DFT results

With SCAN+rVV10, we obtain for P substituting for Se in WMoS3Se (space group P-3m1) (1 in 6) (remark: doubtful) a total spin magnetic moment of the cell of 0.355 Bohr magnetons and a largest on-site spin moment of 0.068 Bohr magnetons.

With HSE06 hybrid DFT, we obtain for Fe incorporated on the Ga sublattice (FeGa) (3-fold site) in Sr6Ga5N (space group R-3c, rhombohedral) (substitution level 1/10) a total spin magnetic moment of the cell of 1.475 Bohr magnetons and a largest on-site spin moment of 3.034 Bohr magnetons.

Calculations on a neutral vacancy on the W sublattice (VW) in InWO4F (space group C2/m, monoclinic) (simulation box of 42 atoms) with DFT (PBEsol) yield a total spin magnetic moment of the cell of 6 Bohr magnetons.

Calculations on a neutral vacancy on the O sublattice (VO) (site 1 of 2) in Ca3RuO6 (space group R-3, rhombohedral) (simulation box of 40 atoms) with r2SCAN meta-GGA yield a total spin magnetic moment of the cell of 10 Bohr magnetons and a largest on-site spin moment of 1.611 Bohr magnetons.

With DFT (PBEsol), we obtain for vanadium incorporated on the Si sublattice in CdSiSb2 (space group I-42d, tetragonal) (substitution level 1/8) (remark: doubtful: the moment doesn't fit the electron count, so bands are partly filled on this k-mesh) a total spin magnetic moment of the cell of 1.186 Bohr magnetons and a largest on-site spin moment of 1.436 Bohr magnetons.

Calculations on Se incorporated on the Br sublattice (SeBr) (site 1 of 3) in MoBr4 (space group C2/m, monoclinic) (substitution level 1/24) with rVV10 yield a total spin magnetic moment of the cell of 4.998 Bohr magnetons and a largest on-site spin moment of 0.748 Bohr magnetons.

With r2SCAN meta-GGA, we obtain for As incorporated on the O sublattice (AsO) (site 1 of 4) in Ag2ZnSiO4 (space group Pc, monoclinic) (substitution level 1/16) a total spin magnetic moment of the cell of 1 Bohr magnetons and a largest on-site spin moment of 0.202 Bohr magnetons.

Calculations on a neutral Te interstitial in V2Te3 (space group R-3c) (30-atom cell) with HSE06 hybrid DFT yield a total spin magnetic moment of the cell of 0.201 Bohr magnetons and a largest on-site spin moment of 2.558 Bohr magnetons.

With AM05, we obtain for a neutral O vacancy (4-fold site) in BaTa2O6 (space group P4/mmm) (36-atom cell) (remark: doubtful: the moment doesn't fit the electron count, so bands are partly filled on this k-mesh) a total spin magnetic moment of the cell of 1.343 Bohr magnetons and a largest on-site spin moment of 0.221 Bohr magnetons.

Calculations on a neutral Bi vacancy (site 1 of 2) in CsRbCa2Bi2 (space group P4mm) (24-atom cell) with AM05 yield a total spin magnetic moment of the cell of 0.993 Bohr magnetons and a largest on-site spin moment of 0.035 Bohr magnetons.

Calculations on a neutral Mn vacancy (site 2 of 2) in Na2MnSiSe4 (space group P-4) (32-atom cell) with DFT (PBEsol) yield a total spin magnetic moment of the cell of 5 Bohr magnetons and a largest on-site spin moment of 4.217 Bohr magnetons.

With r2SCAN meta-GGA, we obtain for C incorporated on the N sublattice (CN) (4-fold site) in NaLi2H3N2 (space group Pm, monoclinic) (substitution level 1/8) a total spin magnetic moment of the cell of 1 Bohr magnetons and a largest on-site spin moment of 0.189 Bohr magnetons.

Calculations on Ca incorporated on the Sr sublattice (CaSr) in SrFe2OSe2 (space group Pmmn, orthorhombic) (substitution level 1/4) with r2SCAN meta-GGA (remark: not the ground state) yield a total spin magnetic moment of the cell of 32 Bohr magnetons and a largest on-site spin moment of 3.364 Bohr magnetons.

With r2SCAN meta-GGA, we obtain for Mn incorporated on the Nb sublattice (MnNb) in monoclinic wolframite ScNbO4 (substitution level 1/4) a total spin magnetic moment of the cell of 2 Bohr magnetons and a largest on-site spin moment of 2.038 Bohr magnetons.

Calculations on S incorporated on the Cl sublattice (SCl) in Cs2SeF2Cl4 (space group I4/mmm, tetragonal) (substitution level 1/16) with vdW-DF-cx yield a total spin magnetic moment of the cell of 1 Bohr magnetons and a largest on-site spin moment of 0.713 Bohr magnetons.

Calculations on I incorporated on the Se sublattice (ISe) (site 1 of 3) in Si2SSe3 (space group Cm, monoclinic) (substitution level 1/24) with r2SCAN+D4 yield a total spin magnetic moment of the cell of 1 Bohr magnetons and a largest on-site spin moment of 0.141 Bohr magnetons.

With DFT (PBEsol), we obtain for a neutral Ba vacancy in Ba2La2NiTe2O12 (space group R-3) (38-atom cell) a total spin magnetic moment of the cell of 2 Bohr magnetons and a largest on-site spin moment of 0.841 Bohr magnetons.

Calculations on S incorporated on the As sublattice (SAs) in Li4SrAs2 (space group R-3m, rhombohedral) (substitution level 1/14) with r2SCAN meta-GGA (remark: doubtful) yield a total spin magnetic moment of the cell of 0.250 Bohr magnetons and a largest on-site spin moment of 0.007 Bohr magnetons.

With r2SCAN meta-GGA, we obtain for Se substituting for Cl in CsClF2 (space group C2/m) (1 in 8) a total spin magnetic moment of the cell of 1 Bohr magnetons and a largest on-site spin moment of 0.347 Bohr magnetons.

With r2SCAN+D3(BJ), we obtain for Hf substituting for Sr in cubic SrTiO3 (space group Pm-3m) (1 in 8) (remark: doubtful: the moment doesn't fit the electron count, so bands are partly filled on this k-mesh) a total spin magnetic moment of the cell of 0.667 Bohr magnetons and a largest on-site spin moment of 0.061 Bohr magnetons.

Calculations on Al incorporated on the Mn sublattice (AlMn) in Na2MnSnSe4 (space group I-4, tetragonal) (substitution level 1/4) with r2SCAN+rVV10 (remark: doubtful: the moment doesn't fit the electron count, so bands are partly filled on this k-mesh) yield a total spin magnetic moment of the cell of 4.25 Bohr magnetons and a largest on-site spin moment of 4.445 Bohr magnetons.

Calculations on Mn incorporated on the Co sublattice (MnCo) (site 1 of 2) in Ca3Co2O6 (space group R-3c, rhombohedral) (substitution level 1/8) with BLYP yield a total spin magnetic moment of the cell of 14 Bohr magnetons and a largest on-site spin moment of 2.673 Bohr magnetons.

Calculations on Na incorporated on the Ba sublattice (NaBa) in Ba2OsInO6 (space group Fm-3m, cubic) (substitution level 1/6) with r2SCAN meta-GGA (remark: not the ground state) yield a total spin magnetic moment of the cell of 8 Bohr magnetons and a largest on-site spin moment of 1.498 Bohr magnetons.

Calculations on a neutral vacancy on the Rb sublattice (VRb) (6-fold site) in Rb4PbBr6 (space group R-3c, rhombohedral) (simulation box of 44 atoms) with DFT (PBEsol) (remark: doubtful: the moment doesn't fit the electron count, so bands are partly filled on this k-mesh) yield a total spin magnetic moment of the cell of 0.766 Bohr magnetons and a largest on-site spin moment of 0.054 Bohr magnetons.